Computed values

Al7BN8 in Cm, No. 8, rhenium substituting for boron, ordered phase of the alloy by r2SCAN with HSE06 band edges (remark: spin-orbit coupling matters here, and is left out; less sure for a partly filled d or f shell; an unsure finite-size correction; the host's gap may be too narrow) -> transition level above valence band (+3/+2) 0.55 eV, transition level below conduction band (+3/+2) 4.53 eV
cubic BAs in F-43m, Ni on B's site, net spin 3 μB at charge 0 and 2 μB at charge -1 by HISS (remark: this method missed its lab check) -> transition level above valence band (0/-1) 0.58 eV, transition level below conduction band (0/-1) 1.57 eV